Computed values

compound, space group, system, functional, remark, volume per atom [Å^3/atom]
tetragonal lead zirconium titanium oxide (Pb2ZrTiO6), "P4mm, no. 99", superlattice period 1 + 1, GGA-PBE, -, 14.3
Ga3PAsSb, Cm, -, PET-MAD-S 1.6 (machine-learned potential), -, 23.7
trigonal Br3Cl3HfZr, "P31m, no. 157", superlattice period 1 + 1, PBE+D3(BJ), doubtful, 28.5
rhombohedral ordered Mo0.5W0.5O3, "R-3m, no. 166", superlattice period 2 + 2, PET-OMAD-S (machine-learned potential), -, 13.7
monoclinic ordered Zn0.5Cd0.5O, "Cm, no. 8", -, GGA-PBE, -, 14.6
orthorhombic AsSbSnZn, "I2_12_12_1, no. 24", superlattice period 1 + 1, r²SCAN, -, 28.4
orthorhombic cesium rubidium copper sulfide (CsRbCu2S4), "Amm2, no. 38", superlattice period 3 + 3, r²SCAN, -, 33.8
B2 LiMg, -, -, MS2, -, 19.9